Q: What does r2SCAN meta-GGA give for an O atom (bonded to 2 In and 2 Zn; 3.64 Å from the defect) at an O vacancy holding one H (charge +1; as H on metal; the missing O was bonded to 2 In, 1 Ga and 1 Zn; nearest metals Zn at 1.8 Å, In at 2.0 Å, In at 2.1 Å, Ga at 2.8 Å and Ga at 3.5 Å) in amorphous In-Ga-Zn-O (In:Ga:Zn = 3:1:2) (remark: such values missed their lab check; a learned potential made the glass)?
A: The quadrupole coupling C_Q of ¹⁷O is 2.50 MHz and the field-gradient asymmetry η is 0.85.

Q: What does r2SCAN+rVV10 give for the reaction [C2H3O2]* + Ru(cymene)(chd) → [C2H3O2]Ru(cymene)* + chd (Ru(cymene)(chd) = (1,3-cyclohexadiene)(p-cymene)ruthenium) at a full inhibitor layer of acetic acid (bound by AcOH → C2H3O2* + ½ H2; 7.6 per nm²), less one molecule per cell, on bare Ru(0001) surface (supercell area of 1.57 nm²) (remark: a spectator ligand has slipped on or left its metal; an unconfirmed saddle)?
A: The reacting Ru-O distance at the transition state is 2.12 Å, the reacting Ru-C distance at the transition state (shortest of 4) is 2.18 Å and the reacting Ru-C distance at the transition state (longest of 4) is 3.04 Å.

Task: estimate the transition-state theory on r2SCAN+rVV10 (no better than guessing on published processes) result for the initial uptake of MoO2Cl2 after the inhibitor bis(dimethylamino)dimethylsilane (100 Pa; a full layer wherever it stays) on pair of bare Mo(110) and, as its reference, amorphous SiO2 with 4.1 OH/nm² (under 10 Pa of precursor) (remark: this method missed its lab check on sticking probabilities; first steps on ideal surfaces, not a film's selectivity; one patch of a glass that a learned potential made; the slab has a lower form; this approach missed its lab check on selectivity; uptake on Mo(110) is rough).
Answer: log10 of the uptake rate on Mo(110) over that on SiO2 (250 °C) 4.3

Q: What does HISS give for interstitial Ta in monoclinic HfO2 [P21/c] (net spin 1 μB at charge +4 and 0 μB at charge +3) (remark: the spin is unsure; an unsure charge correction; this method missed its lab check)?
A: The transition level above valence band (+4/+3) is 3.71 eV and the transition level below conduction band (+4/+3) is 2.87 eV.

Task: estimate the PBE0-D3(BJ) result for gaseous PbF4.
Answer: Pb-F distance (centre to ligand) 1.972 Å, intrinsic atomic orbital charge on the central Pb 2.10 e and Bader charge on the central Pb 2.42 e

Task: estimate the harmonic transition-state theory on rev-vdW-DF2 result for the reaction H2O* → OH* + H* on Sc/Si-terminated ScSi(010) (axes c < a < b) (remark: this method missed its lab check on barriers).
Answer: log10 of the forward rate constant in s⁻¹ (200 °C) 8.8, log10 of the forward rate constant in s⁻¹ (300 °C) 9.5, log10 of the forward rate constant in s⁻¹ (400 °C) 9.9, log10 of the backward rate constant in s⁻¹ (300 °C, per site at unit coverages) -2.3 and log10 of the reaction probability per collision from the gas (300 °C) 0.0

Q: What does PBE0-D3(BJ)//ωB97X-D3(BJ) give for the gas-phase dissociation Rh(hfac)(cod) → Rh(hfac) + cod (cod: 1,5-cyclooctadiene, hfac: hexafluoroacetylacetonato) (remark: not checked against measurements; a ground state's spin is unsure)?
A: The bond dissociation energy at 0 K is 3.83 eV.

Task: estimate the DFT (PBEsol) result for the band of the rock of CH3 bonded to N (mixed with the antisymmetric deformation of CH3 bonded to N; the 2nd highest in wavenumber of 5 such; one mode per cell) at the reacting site after the step O-H* + SiMe2(NMe2)2 → O-SiMe(NMe2)2* + CH4 on α-cristobalite SiO2(101) with 4.9 single silanols per nm² (1.6 nm² cell) (remark: not checked against measurements; the product may have lower forms).
Answer: infrared intensity (per cell, field normal to the surface) 0.5 km/mol